{"compound": "bare Al(110) following hydrogen adsorption, 1.1 × 10¹⁴ cm⁻² H added", "system": "reaction H(g) → H(surface), 0.90 nm² slab cell", "method": "r²SCAN+rVV10", "remark": "this method missed its lab check", "mean reaction energy (from zero up to this coverage) [eV]": -2.32}
{"compound": "H-passivated Si(111) (one H per top Si atom) in which 5.2 H/nm² have been swapped for Cl", "system": "reaction H(surface) + 1/2 Cl2(g) → Cl(surface) + 1/2 H2(g), 1.15 nm² slab cell", "method": "RPBE//r²SCAN+rVV10", "remark": "r2SCAN+rVV10 missed its lab check on metals", "mean reaction energy (from zero up to this coverage) [eV]": -1.48}
{"compound": "initially clean m-HfO2(-111) after O → 2 Cl exchange at 6.9 O sites per nm²", "system": "reaction O(surface) + 2 HCl(g) → 2 Cl(surface) + H2O(g), 1.31 nm² slab cell", "method": "r²SCAN+rVV10", "remark": "not checked against measurements; a rebuilt layer, which a real surface needn't reach", "mean reaction energy (from zero up to this coverage) [eV]": -0.80, "mean reaction energy (from 5.3 per nm² up to this coverage) [eV]": 0.29}